First-principles data

1. Zr$_{2}$Ir$_{3}$Si$_{5}$ [Ibam, no. 72]: r2SCAN absorption of a small sphere in water (400 to 700 nm) 9.9 μm²/μm³, absorption of a small sphere in water (700 to 1350 nm) 4.3 μm²/μm³
2. Sc5Ni4Pd [P4/mmm]: r2SCAN absorption of a small sphere in water (400 to 700 nm) 22 μm²/μm³, absorption of a small sphere in water (700 to 1350 nm) 8.5 μm²/μm³
3. CaMnRuO$_{6}$ [P312, no. 149]: r²SCAN+U absorption of a small sphere in water (400 to 700 nm) 14 μm²/μm³, absorption of a small sphere in water (700 to 1350 nm) 1.6 μm²/μm³
4. Ba2Pd3PtSn4 [P-4m2]: r2SCAN absorption of a small sphere in water (400 to 700 nm) 33 μm²/μm³, absorption of a small sphere in water (700 to 1350 nm) 5.3 μm²/μm³